Calculated properties

| crystal | space group | method | remark | top zone-centre optical mode [cm⁻¹] |
|---|---|---|---|---|
| YSc2N3 | P4/mmm, no. 123 | DFT-PBEsol | without LO-TO splitting | 612 |